Calculated properties

Within LAK, Fe6AlSi (P4/mmm) is found to have a density of states N(E) averaged over approximately E_F ± 0.2 eV of 0.386 states/eV per atom, a spin polarization ratio near the Fermi energy of 5.98 % and a largest local magnetic moment (spin contribution) of 2.723 Bohr magnetons. Within DFT-PBEsol, IrAlCoCu (P3m1) is found to have a density of states N(E) averaged over approximately E_F ± 0.2 eV of 0.929 states/eV per atom, an average electron speed at the Fermi level of 2.330 10⁵ m/s, a spin polarization ratio near the Fermi energy of -3.14 % and a largest local magnetic moment (spin contribution) of 1.042 Bohr magnetons. Within DFT-PBEsol, Li2CdIn (F-43m) is found to have a density of states N(E) averaged over approximately E_F ± 0.2 eV of 0.252 states/eV per atom, an average electron speed at the Fermi level of 11.04 10⁵ m/s, a Voigt–Reuss–Hill shear modulus of 24.01 GPa, a modulus of elasticity (Hill average) of 60.44 GPa, an elastic constant C11 of 54.09 GPa and an elastic constant C12 of 35.65 GPa. Within DFT (r2SCAN), La2CuN3 (Immm) ((100) plane strained biaxially by +2.4%, remaining dimensions unchanged) (remark: doubtful) is found to have a density of states N(E) averaged over approximately E_F ± 0.2 eV of 0.529 states/eV per atom and a spin polarization ratio near the Fermi energy of -49.36 %. Within PBEsol+SOC, HfWSiGe (P21/m) (on the lattice of HfTiSiGe) is found to have a density of states N(E) averaged over approximately E_F ± 0.2 eV of 0.512 states/eV per atom. Fe5Sn (P4/mmm) was studied in MS1, where its density of states N(E) averaged over approximately E_F ± 0.2 eV equals 0.537 states/eV per atom, its spin polarization ratio near the Fermi energy equals -26.44 % and its largest local magnetic moment (spin contribution) equals 2.741 Bohr magnetons. NbRu2Al3 (P4/mmm) (applied [001]–[100] shear of +3.38%) was studied in DFT (r2SCAN), where its density of states N(E) averaged over approximately E_F ± 0.2 eV equals 0.665 states/eV per atom, its energy difference ΔE with respect to the unstrained lattice equals 6.352 meV per atom and its shear stress equals 4.203 GPa. Ca2Ir3As4 (P4mm) (uniaxial strain ε = -0.75% along [001]) was studied in TM (remark: doubtful), where its density of states N(E) averaged over approximately E_F ± 0.2 eV equals 0.398 states/eV per atom. RhAg3Cu4 (I4/mmm) was studied in DFT (LDA), where its density of states N(E) averaged over approximately E_F ± 0.2 eV equals 0.325 states/eV per atom. Within DFT-PBEsol, AlB4NP4 (R3m) (P = 20 GPa) is found to have a density of states N(E) averaged over approximately E_F ± 0.2 eV of 0.257 states/eV per atom. UCo4Sn (F-43m) was studied in hybrid DFT (HSE06), where its density of states N(E) averaged over approximately E_F ± 0.2 eV equals 0.533 states/eV per atom. Within WC, Pd3Sn (Fm-3m) is found to have a density of states N(E) averaged over approximately E_F ± 0.2 eV of 0.425 states/eV per atom and an average electron speed at the Fermi level of 8.223 10⁵ m/s. Within DFT (r2SCAN), Co3Rh5 (P4/mmm) (using the Co3Pd5 cell parameters) is found to have a density of states N(E) averaged over approximately E_F ± 0.2 eV of 0.978 states/eV per atom, a spin polarization ratio near the Fermi energy of -44.38 % and a largest local magnetic moment (spin contribution) of 2.267 Bohr magnetons. NdMnOTe2 (C2/m) was studied in DFT-PBEsol, where its density of states N(E) averaged over approximately E_F ± 0.2 eV equals 1.063 states/eV per atom, its spin polarization ratio near the Fermi energy equals 64.76 % and its largest local magnetic moment (spin contribution) equals 3.727 Bohr magnetons. Within HSE12, LaFe2Zn2C (P4/mmm) (on the lattice of LaRu2Zn2C) is found to have a density of states N(E) averaged over approximately E_F ± 0.2 eV of 0.317 states/eV per atom, a spin polarization ratio near the Fermi energy of 16.47 % and a largest local magnetic moment (spin contribution) of 3.014 Bohr magnetons. Ti2Cr2C3 (C2/m) was studied in OFR2, where its density of states N(E) averaged over approximately E_F ± 0.2 eV equals 0.677 states/eV per atom. TaMo7 (P4/mmm) was studied in DFT-PBEsol, where its density of states N(E) averaged over approximately E_F ± 0.2 eV equals 0.531 states/eV per atom. Within HLE17, AlAgF6 (R-3) (uniaxial strain ε = -3% along [0001]) (remark: doubtful: the average over energy may be far from the value at the Fermi level itself, and can even change the other way) is found to have a density of states N(E) averaged over approximately E_F ± 0.2 eV of 1.350 states/eV per atom. tetragonal SrCuO2 (uniaxial strain ε = -0.75% along [001]) was studied in PBEsol+SOC, where its density of states N(E) averaged over approximately E_F ± 0.2 eV equals 0.183 states/eV per atom and its average electron speed at the Fermi level equals 6.624 10⁵ m/s. PdAuSb4 (P4/mmm) was studied in HSEsol, where its density of states N(E) averaged over approximately E_F ± 0.2 eV equals 0.296 states/eV per atom. Within MS-PBEl, La3Pt2N3P2 (I4/mmm) (using the La3Ni2N3P2 cell parameters) is found to have a density of states N(E) averaged over approximately E_F ± 0.2 eV of 0.331 states/eV per atom. Within LDA+U, LaPd3B (Pm-3m) is found to have a density of states N(E) averaged over approximately E_F ± 0.2 eV of 0.859 states/eV per atom. Within v2-sregTM, Ba2InSbP (P2_1/m) (P = 2 GPa) is found to have a density of states N(E) averaged over approximately E_F ± 0.2 eV of 0.484 states/eV per atom. NbZrW2C4 (P2/m) (using the HfZrW2C4 cell parameters) was studied in DFT-PBEsol, where its density of states N(E) averaged over approximately E_F ± 0.2 eV equals 0.360 states/eV per atom, its Voigt–Reuss–Hill shear modulus equals 202.0 GPa, its modulus of elasticity (Hill average) equals 495.7 GPa, its polycrystalline Poisson's ratio ν (Hill average) equals 0.227, its isotropic aggregate V_P equals 7.161 km/s and its shear sound speed (polycrystalline) equals 4.257 km/s. SrTi2HfO6 (P4/mmm) (P = 2 GPa) was studied in DFT (r2SCAN), where its density of states N(E) averaged over approximately E_F ± 0.2 eV equals 0.462 states/eV per atom. Rb2CdPbTe4 (I-42m) (using the Rb2CdGeTe4 cell parameters) was studied in DFT-PBEsol, where its density of states N(E) averaged over approximately E_F ± 0.2 eV equals 0.126 states/eV per atom, its elastic constant C11 equals 35.47 GPa, its elastic constant C12 equals 14.23 GPa, its elastic constant C13 equals 11.80 GPa, its elastic constant C33 equals 39.62 GPa and its polycrystalline Poisson's ratio ν (Hill average) equals 0.347. URuGa (P-62m) (+2.25% uniaxial strain along [0001], other dimensions held) was studied in DFT-PBEsol, where its density of states N(E) averaged over approximately E_F ± 0.2 eV equals 1.818 states/eV per atom, its spin polarization ratio near the Fermi energy equals 53.18 %, its largest local magnetic moment (spin contribution) equals 1.372 Bohr magnetons, its energy difference ΔE with respect to the unstrained lattice equals 6.648 meV per atom and its uniaxial stress σ (positive in tension) equals 5.318 GPa. Co2Ag3Al3 (P4/mmm) (at 2.5 GPa) was studied in SCAN+rVV10, where its density of states N(E) averaged over approximately E_F ± 0.2 eV equals 0.335 states/eV per atom, its spin polarization ratio near the Fermi energy equals -12.61 % and its largest local magnetic moment (spin contribution) equals 1.208 Bohr magnetons. Y2Al3Si2 (C2/m) ((100) plane strained biaxially by -1.2%) was studied in hybrid DFT (HSE06), where its density of states N(E) averaged over approximately E_F ± 0.2 eV equals 0.255 states/eV per atom. Pd3In (Pm-3m) (+1.6% uniaxial strain along [111]) was studied in vdW-DF3-opt1, where its density of states N(E) averaged over approximately E_F ± 0.2 eV equals 0.828 states/eV per atom, its average electron speed at the Fermi level equals 3.495 10⁵ m/s, its energy difference ΔE with respect to the unstrained lattice equals 2.235 meV per atom and its uniaxial stress σ (positive in tension) equals 2.883 GPa. Within OFR2, Ru2CoAl3 (P4/mmm) is found to have a density of states N(E) averaged over approximately E_F ± 0.2 eV of 0.657 states/eV per atom. Within hybrid DFT (HSE06), B2 TiRu (Pm-3m) is found to have a density of states N(E) averaged over approximately E_F ± 0.2 eV of 0.151 states/eV per atom and an average electron speed at the Fermi level of 8.570 10⁵ m/s.